Within hybrid DFT (HSE06), the Ge–Zn complex (Ge(Si)–Zn(Si)) in elemental silicon-I (charge 0, spin 1, about Cs symmetry, nucleus: Si with 3 Si at 2.35 to 2.36 Å and 1 Ge at 2.40 Å, 2.4 Å from the atom with the most spin, mean of 2 alike) (remark: the ground state is unsure; the isotropic part lacks core polarization) is found to have a smallest-magnitude principal value of the ²⁹Si hyperfine tensor of 1.10 MHz, a median-magnitude eigenvalue of A(²⁹Si) of 1.63 MHz and a ²⁹Si HF tensor principal value A_ii (largest in magnitude) of -6.74 MHz.